DFT results

NbMo3 (Fm-3m), (110) surface, 4.5 Å film by HSE06 -> theoretical energy band gap 0.00 eV
Zr3B4 (Immm) by r²SCAN+rVV10 -> average DOS within approximately ±0.4 eV of the Fermi level 0.419 states/eV per atom
CsTaSBr4 (C2) by PBEsol -> ε(0) 7.3
InAl4Sb5(1 0 0) surface (I-4m2), d_slab = 8.8 Å by r2SCAN -> surface energy 0.60 J m⁻²